Simulation summary

Q: What does optB88-vdW give for rhombohedral ordered Sn0.5Ge0.5S0.5Te0.5 (space group R3m, no. 160)?
A: The effective mass of electrons is 0.27 mₑ.